DFT results

1. VTiSi4 (F222, orthorhombic): DFT-PBE D(E) averaged from about 0.2 eV below to about 0.2 eV above EF 0.338 states/eV per atom
2. Al2Cu (P-3m1, trigonal): DFT (r2SCAN) D(E) averaged from about 0.2 eV below to about 0.2 eV above EF 0.249 states/eV per atom, mean Fermi speed 9.779 10⁵ m/s
3. TaMo2 (I4/mmm, tetragonal), lattice parameters set to WMo2 values: DFT-PBE D(E) averaged from about 0.2 eV below to about 0.2 eV above EF 0.432 states/eV per atom, mean Fermi speed 7.943 10⁵ m/s, G_VRH 123.0 GPa, E_VRH 321.8 GPa, C11 476.3 GPa, C12 180.4 GPa
4. NiAs-type PtSb: DFT (LDA) D(E) averaged from about 0.2 eV below to about 0.2 eV above EF 0.443 states/eV per atom, mean Fermi speed 7.846 10⁵ m/s
5. epsilon-ZrH2 (I4/mmm), at 4 GPa: DFT (r2SCAN) D(E) averaged from about 0.2 eV below to about 0.2 eV above EF 0.183 states/eV per atom, mean Fermi speed 4.783 10⁵ m/s, orientationally averaged unscreened plasma frequency 3.854 eV, ωp (basal plane) 3.813 eV, unscreened plasma frequency along c 3.936 eV, directionally averaged resistivity–mean free path product 19.23 10⁻¹⁶ Ω m²
6. Ta2B (P-3m1, trigonal), lattice parameters set to Ta2C values: DFT (r2SCAN) D(E) averaged from about 0.2 eV below to about 0.2 eV above EF 0.611 states/eV per atom, mean Fermi speed 4.471 10⁵ m/s, orientationally averaged unscreened plasma frequency 5.241 eV, ωp (basal plane) 5.622 eV, unscreened plasma frequency along c 4.380 eV, directionally averaged resistivity–mean free path product 8.908 10⁻¹⁶ Ω m²
7. Au5Ag (R32): LDA (VWN) D(E) averaged from about 0.2 eV below to about 0.2 eV above EF 0.309 states/eV per atom
8. fcc Pd: DFT-PBE D(E) averaged from about 0.2 eV below to about 0.2 eV above EF 2.107 states/eV per atom, mean Fermi speed 2.933 10⁵ m/s, orientationally averaged unscreened plasma frequency 7.418 eV, directionally averaged resistivity–mean free path product 4.152 10⁻¹⁶ Ω m² [measured: plasma energy = 5.5 eV]
9. ScAuGe (P63mc), -1% biaxial strain in the (0001) plane: DFT-PBEsol (remark: doubtful) D(E) averaged from about 0.2 eV below to about 0.2 eV above EF 0.180 states/eV per atom
10. B19 TiPt: DFT-PBE D(E) averaged from about 0.2 eV below to about 0.2 eV above EF 1.000 states/eV per atom, mean Fermi speed 3.326 10⁵ m/s
11. WSiC2 (R3m, rhombohedral): WC D(E) averaged from about 0.2 eV below to about 0.2 eV above EF 0.384 states/eV per atom, mean Fermi speed 3.479 10⁵ m/s
12. CrB-type NbB: DFT (r2SCAN) D(E) averaged from about 0.2 eV below to about 0.2 eV above EF 0.230 states/eV per atom, mean Fermi speed 5.875 10⁵ m/s, orientationally averaged unscreened plasma frequency 4.928 eV, directionally averaged resistivity–mean free path product 14.12 10⁻¹⁶ Ω m²
13. MAX-phase Zr2InN: AM05 D(E) averaged from about 0.2 eV below to about 0.2 eV above EF 0.410 states/eV per atom
14. InGaNAs (R3m, rhombohedral): DFT (r2SCAN) D(E) averaged from about 0.2 eV below to about 0.2 eV above EF 0.225 states/eV per atom
15. cuprostibite (Cu2Sb): DFT-PBE D(E) averaged from about 0.2 eV below to about 0.2 eV above EF 0.315 states/eV per atom
16. TaGe3 (I4/mmm, tetragonal): DFT-PBE D(E) averaged from about 0.2 eV below to about 0.2 eV above EF 0.684 states/eV per atom, mean Fermi speed 5.554 10⁵ m/s